Calculated properties

formula; method; remark; result
YPt2 (110)/TbHg (110) interface; r2SCAN+rVV10; -; "work per unit area to separate the interface into two free surfaces 3.14 J m⁻²; closest atomic contact across the interface 2.72 Å; contact potential 0.85 eV"
P212121 As2O5(101) on I-42d AgAlS2(110); r2SCAN+rVV10; -; "work per unit area to separate the interface into two free surfaces 1.55 J m⁻²; closest atomic contact across the interface 1.73 Å; interfacial dipole energy -0.57 eV"
Pa-3 MgTe2(100) on Ibam Ba2ZnSb2(010); r2SCAN+rVV10; -; "work per unit area to separate the interface into two free surfaces 0.89 J m⁻²; closest atomic contact across the interface 2.79 Å; interfacial dipole energy 2.20 eV"
Ta4N5 (001)/lead selenide (100) interface; r2SCAN+rVV10; this method failed a lab check: work of separation; work per unit area to separate the interface into two free surfaces 1.07 J m⁻²
cadmium (0001)–B-terminated zirconium diboride (0001) interface; r2SCAN+rVV10; -; "reversible work per unit area to separate the interface into two free surfaces 2.36 J m⁻²; work of adhesion (limited to the metal's work of cohesion) 0.92 J m⁻²; equilibrium wetting angle θ_eq 0 °; interfacial distance 2.27 Å"
V3Sn (110)/barium magnesium niobate (11-20) interface; r2SCAN+rVV10; this method failed a lab check: work of separation; work per unit area to separate the interface into two free surfaces 2.50 J m⁻²
I-42d CuBSe2(110) on Fdd2 Ba3P4(010); r2SCAN+rVV10; -; "work per unit area to separate the interface into two free surfaces 0.53 J m⁻²; closest atomic contact across the interface 2.21 Å; interfacial dipole energy 1.26 eV"
YMg (110)/cuprous oxide (110) interface; r2SCAN+rVV10; this method failed a lab check: work of separation; work per unit area to separate the interface into two free surfaces 2.64 J m⁻²
Mo(110) on B-ended ZrB2(0001) (aluminium diboride structure); r2SCAN+rVV10; -; "reversible work per unit area to separate the interface into two free surfaces 5.93 J m⁻²; work of adhesion (limited to the metal's work of cohesion) 5.93 J m⁻²; equilibrium wetting angle θ_eq 41 °; interfacial distance 1.84 Å"
hexagonal molybdenum ditelluride (0001)/indium phosphide (100) interface; r2SCAN+rVV10; -; "work per unit area to separate the interface into two free surfaces 0.33 J m⁻²; closest atomic contact across the interface 3.19 Å; interfacial dipole energy -0.34 eV"
thallium (10-11)/dicobalt boride (101) interface; r2SCAN+rVV10; -; "work per unit area to separate the interface into two free surfaces 1.95 J m⁻²; closest atomic contact across the interface 2.60 Å; contact potential -0.78 eV"
sodium arsenide (0001)/antimony telluride (0001) interface; r2SCAN+rVV10; -; "work per unit area to separate the interface into two free surfaces 0.45 J m⁻²; closest atomic contact across the interface 3.18 Å; interfacial dipole energy -1.59 eV"
bilayer ZrTiSe4; r2SCAN+rVV10; this method failed a lab check: work of separation; energy per unit area required to separate the layers 0.312 J m⁻²
molybdenum disilicide (001)/sodium iodide (100) interface; r2SCAN+rVV10; this method failed a lab check: work of separation; work per unit area to separate the interface into two free surfaces 0.47 J m⁻²
R3m MoS2(0001) on P63mc AlN(0001)A; r2SCAN+rVV10; -; "work per unit area to separate the interface into two free surfaces 0.81 J m⁻²; closest atomic contact across the interface 2.56 Å; interfacial dipole energy 0.54 eV"
Pnma Sb2Se3(101) on Ia-3 Mg3P2(110); r2SCAN+rVV10; -; "work per unit area to separate the interface into two free surfaces 0.58 J m⁻²; closest atomic contact across the interface 2.28 Å; interfacial dipole energy 0.65 eV"
Ru(0001) on MoB(110) (α-MoB structure); r2SCAN+rVV10; -; "reversible work per unit area to separate the interface into two free surfaces 4.57 J m⁻²; work of adhesion (limited to the metal's work of cohesion) 4.57 J m⁻²; equilibrium wetting angle θ_eq 66 °; interfacial distance 1.71 Å"
lanthanum antimonide (100)/barium hexafluorosilicate (11-20) interface; r2SCAN+rVV10; this method failed a lab check: work of separation; work per unit area to separate the interface into two free surfaces 0.39 J m⁻²
LaMg (100)/niobium diantimonide (20-1) interface; r2SCAN+rVV10; -; "work per unit area to separate the interface into two free surfaces 2.25 J m⁻²; closest atomic contact across the interface 3.01 Å; contact potential -2.25 eV"
Pm-3m LuPd(110) on I41/amd CaCrO4(110); r2SCAN+rVV10; this method failed a lab check: work of separation; work per unit area to separate the interface into two free surfaces 2.27 J m⁻²
copper germanium telluride (010)/zirconium silicate (100) interface; r2SCAN+rVV10; this method failed a lab check: work of separation; work per unit area to separate the interface into two free surfaces 0.54 J m⁻²
P3121 BaZnO2(01-12) on P4mm BaTiO3(110); r2SCAN+rVV10; -; "work per unit area to separate the interface into two free surfaces 2.24 J m⁻²; closest atomic contact across the interface 1.92 Å; interfacial dipole energy -0.69 eV"
I41md NbAs(103) on Pnma ThSe2(001); r2SCAN+rVV10; this method failed a lab check: work of separation; work per unit area to separate the interface into two free surfaces 1.08 J m⁻²
copper (110)/cubic cadmium sulfide (110) interface; r2SCAN+rVV10; this method failed a lab check: work of separation; work per unit area to separate the interface into two free surfaces 1.42 J m⁻²